Crystal	System	Functional	Remark	n-type SBH (polarization away from the interface) [eV]	Electron injection barrier at the electrode to which the polarization points [eV]	Hole Schottky barrier height with polarization pointing away from the interface [eV]	p-type Schottky barrier with polarisation pointing towards the interface [eV]
ferroelectric Pca2_1 Hf₀.₅Zr₀.₅O₂(001) film sandwiched between N-terminated TiN(111) electrodes under short-circuit conditions	8 cation layers thick, ordered alloy, rock-salt TiN strained to match the film, abrupt interfaces, single domain, polarization referenced to cubic fluorite, 1/2 extra O per outermost cation at the top interface, polarization pointing away from that interface	PBEsol with a finer k-mesh on r2SCAN+rVV10 geometries	the same calculation in HSE06 missed its lab check; an electrode reconstructed	2.82	4.01	1.26	0.08